First-principles data

1. interstitial O atom close to the interface between SiO₂ and 4H-SiC(11̄00), 0.1 Å from interface 2 in a-SiO₂, bonded to 3 Si for q = +2 and to 2 Si for q = -2: r²SCAN (remark: one site in one model; its rebonding leaves an atom further out short of a bond; its depth differs with its charge; the same calculation in HSE06 missed its lab check) trap energy E_T − E_V for the 0/-2 transition, with E_V of 4H-SiC 2.57 eV